tetragonal MgLa2Y (P4mm, no. 99) by r²SCAN (remark: without LO-TO splitting) → highest Γ-point phonon frequency 206 cm^-1
Pd3Cu (Pm-3m) by LDA+SOC → mean density of states in a window of roughly ±0.2 eV centred on E_F 1.036 states/eV per atom
La2Ir2Zn (Immm), on the lattice of La2Ni2Zn by BEEF-vdW → mean density of states in a window of roughly ±0.2 eV centred on E_F 0.718 states/eV per atom
SnSi7 (P-4m2), -1% biaxial strain in the (001) plane by PBEsol on HSE06 bands+SOC (remark: doubtful) → spherically averaged electron mobility μ_n (300 K) 655.8 cm²/Vs, average electron mobility μ_e parallel to the strain plane at 300 K 472.0 cm²/Vs, electron mobility perpendicular to the strained plane at 300 K 1023 cm²/Vs, p-type carrier mobility at 300 K (orientational average) 2890 cm²/Vs, average hole drift mobility in the plane of strain at 300 K 3011 cm²/Vs, p-type carrier mobility at 300 K, perpendicular to the plane of applied strain 2648 cm²/Vs
trigonal InAl3P3As (P3m1, no. 156) by GGA-PBEsol → heat of formation -0.43 eV/atom
tetragonal IrPtSn4 (P4/mmm, no. 123), +1.6% biaxial strain in the (001) plane, other dimensions held by r²SCAN → nearest-neighbor distance averaged over all atoms 2.796 angstrom, shortest bond length from Ir to its first coordination sphere 2.791 angstrom, longest Ir bond length in the first coordination shell 2.791 angstrom
CuAl (Pm-3m), +2.4% biaxial strain in the (001) plane by LDA (remark: without LO-TO splitting) → highest Γ-point phonon frequency 261 cm^-1
hexagonal TiPdAl (P6_3/mmc, no. 194) by LAK → atomic volume 15.8 Å^3/atom